Computed values

DD-r2SCAN gives the point defect Pt(Al) in wurtzite aluminum nitride (P63mc) (most stable configuration of each charge state) (remark: not checked against measurements) a lowest principal value of the elastic dipole (positive if it expands the crystal) (charge 0) of 9.8 eV, a middle principal value of the elastic dipole (positive if it expands the crystal) (charge 0) of 9.8 eV and a highest principal value of the elastic dipole (positive if it expands the crystal) (charge 0) of 12.0 eV. r2SCAN predicts that a Ga atom (bonded to 4 O at 1.79 to 1.86 Å) in InGaZnO4 in a low-density amorphous state at 5.24 g/cm³ (undefected host, quenched structure no. 6) (remark: such values missed their lab check; a learned potential made the glass) has a quadrupole coupling C_Q of ⁷¹Ga of 13.4 MHz and a field-gradient asymmetry η of 0.62. r2SCAN with HSE06 band edges predicts that the point defect W(i) in t-hafnium oxide (under the most favourable growth conditions for the dopant, Δμ_W = 0 eV relative to the elemental phase) (remark: a lower state may be missing; not checked against measurements) has a formation energy with Fermi level at valence band top (charge +4) of -8.20 eV, a formation energy with Fermi level at valence band top (charge +3) of -4.99 eV and a formation energy with Fermi level at valence band top (charge +2) of -1.86 eV. HSE06-D3(BJ)//r2SCAN+rVV10 gives the reaction N-TaCl4* + NH3 → N-TaCl3(NH2)* + HCl (co-reactant's ligand exchange; following N-H* + TaCl5 → N-TaCl4* + HCl; the grafted Ta is bonded to one N of the surface; one surface proton has also moved) on β-Si3N4(0001) bearing 6.0 NH2 groups and 6.0 NH groups per nm² (1.50 nm² simulation cell) (remark: not checked against measurements) an adsorption energy before reaction (negative if bound) of -0.86 eV and a reaction energy (from the separated reactants to the separated products, at the best site found) of 0.91 eV. PBEsol ΔSCF on r2SCAN+rVV10 geometries predicts that an O atom (in C2HF3O2; bonded to H and C) of reacted CF3COOH (inserted into a surface Si-Si bond) on H-terminated Si(100)-(2×1) (one H per dimer atom) (θ = 0.85 nm⁻²) (remark: other products may be lower) has a core-level O 1s binding energy (from the vacuum level of the adsorbate-free surface, calibrated to one measured line) of 537.97 eV. ωB97M-V without VV10//ωB97X-D3(BJ) gives gaseous Ru(CO)3(CNMe) (name: tricarbonyl(methyl isocyanide)ruthenium) (remark: not checked against measurements) a mean static electronic polarizability of 18.8 Å³. r2SCAN predicts that ZrO2 in the tetragonal P42/nmc structure with Ba replacing 3.12% of the cations, charge-balanced by vacancies on 1.56% of the O sites (coherent with the (001) plane of the polar phase at -3% biaxial strain, in its own most stable orientation, one SQS supercell (Zr31BaO63)) (remark: not checked against measurements) has a shortest edge of the pseudocubic cell of 4.922 Å, a middle edge of the pseudocubic cell of 5.149 Å and a longest edge of the pseudocubic cell of 5.302 Å. B3LYP-D4/C-PCM predicts that the first transition structure in the reaction where HF cleaves the Si–N bond of Si(NH2)F2–N(SiH3)2 (a molecular model of silicon nitride) in water (3 further explicit waters, etchant at 1 mol/L, associative path; at this point: Si-F forms and 4 H transfers) has a Si-N distance (bond to the leaving group) of 1.708 Å, a magnitude of the imaginary frequency of 161 cm-1, a Si-F distance (forming bond) of 2.371 Å and an angle between the forming bond and the bond to the leaving group of 82 degrees.